At the HSE06 level, Al_Sn in cassiterite (SnO2) (charge +1, spin 1, about C1 symmetry, nucleus: Sn with 6 O at 2.06 to 2.11 Å, 3.64 Å from the atom with the most spin, mean of 2 alike) (remark: the isotropic part lacks core polarization) shows a ¹¹⁹Sn isotropic hyperfine parameter of 12.7 MHz and an axial component b of the tin-119 hyperfine tensor (A∥ = A_iso + 2b) of 0.30 MHz.